Computed values

| Compound | Symmetry | System | Functional | Remark | Result |
|---|---|---|---|---|---|
| Se-doped SiGe (F-43m, 3.7×10²⁰ cm⁻³, 1.56% of Ge sites substituted) | - | ordered alloy, periodic array of neutral dopants, at the undoped r2SCAN lattice, no spin-orbit coupling | HSE06 on r2SCAN geometries | not checked against measurements; its carriers are neither clearly free nor bound | computed mean energy of the in-gap impurity band above the valence band maximum 0.84 eV; computed offset from the valence band maximum to the bottom of the in-gap dopant band 0.51 eV; computed in-gap impurity band top (VBM = 0) 0.95 eV; in-gap impurity band filling 97 %; Se contribution to the impurity band in the band gap 12 %; combined contribution of the sites adjacent to the Se dopant to the in-gap defect band 33 % |
| AlH(CH3) adsorbed on Al-terminated RuAl(100) precovered with 1.9 tmm per nm² | - | 1.07 nm² cell, tmm: trimethylenemethane | rev-vdW-DF2 | this method missed its lab check on clean surfaces | E_form (ref. Al(s), CH4(g)) 0.14 eV; change in adsorption energy relative to the clean surface (positive = weaker binding) -0.06 eV |
| ligand-exchange reaction SiH2Cl2 + SiH4 → SiH3Cl + SiH3Cl in the gas phase | - | - | ωB97X-D3(BJ) | - | entropy change of the reaction at 298 K and 1 bar 10.0 J/(mol K); vibrational zero-point term in ΔrH 2.1 kJ mol⁻¹ |
| pristine Mo(110) | - | band of the antisymmetric C-H stretch of CH2 bonded to C and Zn (mixed with the antisymmetric C-H stretch of CH3 bonded to C; one mode per cell) at the reacting site after the step ZnEt2 → ZnEt* + Et*, 1.1 nm² cell | rev-vdW-DF2 | such values missed their lab check in r2SCAN+rVV10; the product may have lower forms | harmonic vibrational wavenumber ν̃ 2969 cm-1 |
| cubic yttrium oxide | Ia-3 | Si_Y–Zr_Y, charge -1, C1 symmetry, local vibrational mode: the highest of 2 found about its light atoms, mainly a stretch of O-Si | DFT-r2SCAN | its lab check passed, but had no case like this | Δω_harm (²⁸Si→³⁰Si at defect Si) -6.8 cm-1; Δω_harm (¹⁶O → ¹⁸O at an O site 1.71 Å from the defect Si) -25.7 cm-1 |
| MoBr2* dissociation into MoBr* and Br* on the Si-terminated (112) surface of tetragonal MoSi2 with 12.1 preadsorbed O atoms per nm² | - | 1.24 nm² cell | harmonic transition-state theory on optB88-vdW//rev-vdW-DF2 | the same calculation in rev-vdW-DF2 missed its lab check on clean surfaces' barriers; the surface itself rearranges; the layer rearranges into a higher form than its reference, and a lower one may exist; the layer has a lower arrangement that the search missed; the saddle has no imaginary mode on a rigid slab; may include a further rebuilding of the surface | log10 of the site-normalized backward rate constant in s⁻¹ at unit coverages, 300 °C 4.0 |
| amorphous indium-zinc oxide (1:2 In:Zn) | - | O atom (bonded to 4 In; 2.32 Å from the defect) at interstitial H (charge +1; as a hydroxyl; nearest metals Zn at 2.3 Å, In at 2.5 Å, In at 2.6 Å, In at 2.8 Å and In at 2.9 Å) | DFT-r2SCAN | such values missed their lab check; a learned potential made the glass | C_Q (e²qQ/h) of ¹⁷O 1.25 MHz; EFG asymmetry parameter η 0.89 |
| AlMo3 | Pm-3n | point defect Cr_Al | PBEsol on r2SCAN geometries | - | μ(Cr) 0.26 Bohr magnetons |
| one Ca atom on suspended single-layer 1H-MoTe2 containing one Mo vacancy | - | - | RPBE on r2SCAN+rVV10 geometries | the same calculation in r2SCAN+rVV10 missed its lab check | E_sheet + E_free atom − E_sheet+atom at the most stable site 4.04 eV; saddle-point energy for permeation relative to the free atom -1.60 eV; energy of the lowest-energy site referenced to the adatom on the pristine sheet -3.58 eV; saddle-point energy for permeation through the sheet, relative to an adatom on the pristine sheet -1.14 eV |
| aqueous conversion of [Al(C10H13N2O8)(H2O)] (octahedral, singlet, ligand bound by 2 amine N and 3 carboxyl O, protonated at carboxyl O) to [Al(C10H13N2O8)] (octahedral, singlet, ligand bound by 2 amine N and 4 carboxyl O, protonated at carboxyl O) | - | balanced by liquid water; ligand, in any protonation state: ethylenediaminetetraacetate | r2SCAN-D4/SMD//B3LYP-D4 with no outer waters | not checked against measurements | standard ΔG at 25 °C 6.8 kJ mol⁻¹ |
| InP (F-43m) with Hg on 6.25% of the In sites (1.2×10²¹ cm⁻³) | - | periodic array of neutral dopants, at the undoped r2SCAN+rVV10 lattice, no spin-orbit coupling | LAK on r2SCAN geometries | not checked against measurements | dopant-induced VB edge shift (host-core reference) 0.201 eV; retained spectral weight at the valence band maximum (VBM) 91 %; Hg share of the VB edge 6.4 %; shift of the conduction band minimum on doping, referenced to the host atomic cores 0.049 eV; retained spectral weight at the conduction band minimum (CBM) 100 %; CBM weight on Hg 2.5 % |
| gallium phosphide | - | point defect P_i, charge -1, C2 symmetry | HSE06 at r2SCAN's lattice | - | P–P bond length at the defect (64-site supercell, single k-point) 2.170 angstrom |
| tBuNH2 adsorbed on bare monoclinic HfO2(-111) | - | coverage 0.76 per nm², intact | RPBE-D3//r2SCAN+rVV10 | - | electronic adsorption energy ΔE_ads, exothermic negative -1.52 eV |
| Ni(CO)4 adsorbed on the N(CH3)2-precovered (2.6 nm⁻²), Ni/Si-terminated NiSi(111) surface | - | 1.16 nm² cell | r2SCAN+rVV10//rev-vdW-DF2 | the same calculation in rev-vdW-DF2 missed its lab check on clean surfaces | adsorbate binding energy (negative = attractive) -0.38 eV |
| alpha-quartz SiO2 | P3221 | Hf on Si's site next to S on O's site, charge -1, spin 1/2, about C1 symmetry, nucleus: Hf with 3 O at 1.94 to 1.97 Å and 1 S at 2.42 Å, part of the defect and with the most spin | PBEsol on HSE06 geometries | hardly checked against measurements for such a metal; this charge is never the stable one; the orbital term is left out, and may be large; the isotropic part lacks core polarization | isotropic hyperfine coupling constant of ¹⁷⁷Hf 281 MHz; dipolar ¹⁷⁷Hf hyperfine coupling constant T (A∥ = a_iso + 2T) 15.8 MHz |
| platinum thermal ALD on Pt(111), precursor Pt(CH2CHCH2)2, second reactant NH3, third reactant H2 | - | doses: 10 Pa for 2 s then 100 Pa for 10 s then 100 Pa for 10 s, with 5 s purges | a mean-field microkinetic model on r2SCAN+rVV10//rev-vdW-DF2 (worse than guessing on published processes) | this model missed its lab check; the precursor already loosens a ligand as it lands; the model has no sink for the precursor's carbon, so any that stays limits growth; the window has gaps | lower limit of the ALD temperature window (scanned from 50 to 400 °C) 50 °C |
| CaF2 | Fm-3m | interstitial Cu, in the lowest form on its migration path | DFT-r2SCAN | a rival form or path lies close; not checked against measurements | relaxation volume of the defect with charge +2, electron chemical potential at the VBM 19.3 Å³; Ω_rel for q = +2 with EF at the conduction-band minimum 40.8 Å³ |
| clean (110) surface of GaAs | - | reaction GaCl(g) → GaCl* (adsorption of a growth species), 1.35 nm² cell | RPBE//r2SCAN+rVV10 | not checked against measurements | adsorbate binding energy Eb (negative if bound) -0.42 eV |
| sphalerite-type AlN with Be and Zr occupying 12.5% and 12.5% of the cation sublattice, respectively | - | stress-free, one quasi-random Al36Be6Zr6N48 cell | r2SCAN+rVV10 | not checked against measurements | unit-cell parameter a 4.403 angstrom |
| amorphous In-Ga-Zn oxide (In:Ga:Zn = 1:1:4) | - | O atom (bonded to 2 In and 2 Zn; 2.02 Å from the defect) at interstitial H (charge +1; as a hydroxyl; nearest metals Zn at 2.4 Å, Zn at 2.5 Å, Zn at 2.5 Å, Zn at 2.7 Å and In at 3.2 Å) | LAK on r2SCAN geometries | such values missed their lab check; a learned potential made the glass | C_Q (e²qQ/h) of ¹⁷O 2.68 MHz |
| amorphous In-Zn oxide (In:Zn = 5:1) | - | In atom (bonded to 5 O; 2.35 Å from the defect) at an O vacancy (charge +2; the missing O was bonded to 3 In; nearest metals In at 2.3 Å, In at 2.5 Å, In at 2.8 Å, In at 3.2 Å and In at 3.2 Å) | DFT-r2SCAN | not checked against measurements; a learned potential made the glass; without the cell's charged background, about 0.2 eV higher per unit of positive charge; with the core hole its sign may differ | initial-state ΔBE(In 1s) vs. the In mean in the defect-free film 0.54 eV; defect-induced initial-state shift in the In 1s binding energy of the same atom 0.33 eV |
| tantalum | Im-3m | Re randomly substituted for Ta, 12.0 per 100 lattice sites, atoms at rest, averaged over directions | PBEsol + Kubo-Greenwood | - | residual resistivity ρ0 10.7 uOhm cm; residual electrical resistivity normalized by defect concentration 0.89 μΩ cm per % of sites |
| a 6-atom Zn cluster on W(110), with half a layer of O in threefold hollows (2×1) | - | lowest form found, unreacted with the surface | RPBE | the same calculation in r2SCAN+rVV10 missed its lab check; a larger cell may hold a lower, longer shape; the flat form isn't level | energy per atom to break the cluster up completely into isolated adatoms on the surface 0.15 eV; energy to remove one atom from the cluster as an isolated adatom 0.11 eV; formation energy per atom relative to the bulk metal 0.23 eV; per-atom atomization energy of the supported cluster, to free atoms and the bare surface 0.51 eV; E_frag (4 + 2 atoms, fragments adsorbed) 0.12 eV; E_frag (3 + 3 atoms, fragments adsorbed) -0.17 eV |
| reduced-density amorphous InGaZnO4 (ρ = 4.75 g cm⁻³) | - | O atom (neighbours Zn at 1.94 Å (which has 4 O), Zn at 2.13 Å (4 O), In at 2.17 Å (4 O), In at 2.17 Å (5 O); 5.19 Å from the defect) at an O vacancy (charge +1; the missing O was bonded to 1 In, 1 Ga and 2 Zn; nearest metals Ga at 2.0 Å, In at 2.1 Å, Zn at 2.7 Å, Zn at 2.8 Å and In at 3.3 Å) | HSE06 on r2SCAN geometries | not checked against measurements; a learned potential made the glass; this form is never the stable one in HSE06 | isotropic component of the ¹⁷O hyperfine tensor -73.0 MHz; ¹⁷O HFC tensor principal value of least magnitude -62.2 MHz; oxygen-17 principal hyperfine parameter A of intermediate magnitude -62.5 MHz; principal ¹⁷O hyperfine coupling constant of largest magnitude -94.4 MHz |
| additional niobium atom in the amorphous Ir45Ta55 matrix | - | relaxed from the largest voids, mean over sites | PBEsol on r2SCAN geometries | the same calculation in r2SCAN missed its lab check; a learned potential made the glass; single hops understate the barrier to diffusion | single-hop diffusion barrier, easiest hop 1.95 eV |
| gallium antimonide | F-43m | under a constant hydrostatic pressure of 8 GPa, in tension along [111], other stresses relaxed, stress and strain counted from the hydrostatic state | RPBE | - | true stress at 15% tensile strain 13.0 GPa; true stress at 17.5% tensile strain 13.8 GPa; true stress at 20% tensile strain 13.9 GPa; true stress at 22.5% tensile strain 13.6 GPa |
| 4H-silicon carbide | - | Al_Si–Mg_Si, 4H polytype, charge -1, spin 1, on the hexagonal site of Si and the quasi-cubic site of Si, about Cs symmetry, nucleus: Si with 4 C at 1.85 to 1.89 Å, 3.84 Å from the atom with the most spin, mean of 2 alike | DFT-HSE06 | the isotropic part lacks core polarization | isotropic hyperfine constant a(²⁹Si) 14.2 MHz; ²⁹Si anisotropic hyperfine parameter b (with A∥ = a + 2b) -0.51 MHz |
| an extra Nb atom in amorphous Si3N4 | - | charge +4, mean over cells' lowest sites | DFT-r2SCAN | this method missed its lab check; a learned potential made the glass; the guest binds to a flaw of the glass in some cells | nearest-neighbour distance from Nb 1.98 angstrom |
| Si-H bond oxidation by H2O2 in aqueous solution (Si cluster model SiH(SiH3)F-H) | - | 3 further explicit waters, etchant at 1 mol/L, multistep oxidation | ωB97M-V/C-PCM//B3LYP-D4 | this method missed its lab check | largest free energy barrier at 25 °C measured from the reactants or any preceding minimum 120.8 kJ mol⁻¹; log10 of the Eyring rate constant per bond (s⁻¹) at 25 °C and 1 M etchant -8.4 |
| Si(100)-2×1 with both atoms of every dimer capped by a single H | - | reaction Si-H* + VO(OiPr)3 → Si-VO(OiPr)2* + iPrOH (ligand exchange on a hydrogen-ended surface), 1.18 nm² cell | r2SCAN+rVV10 | crowded by its periodic images | zero-point correction to Ea from the adsorbed state -0.03 eV; zero-point correction to ETS, with the separated reactants as the zero of energy -0.03 eV |
| a 5-atom Ag cluster on bare RuO2(110) | - | unreacted with the surface | DFT-PBEsol | the same calculation in r2SCAN+rVV10 missed its lab check; the slab's magnetism may be an artefact | ΔE(upright or heaped − flat-lying) -0.29 eV |
| bare TiN(100) | - | surface Ti atom (bonded to 5 N, and to Cl of the adsorbate; 0.1 Å below the adsorbate-free surface's top heavy atom; one of 2 alike) beside intact adsorbed AlMeCl2, coverage 0.86 per nm² | r2SCAN+rVV10 | - | smallest bonded Ti–N distance 2.04 angstrom; max. Ti-N bond distance 2.23 angstrom; d(Ti–Cl_ads) 2.65 angstrom |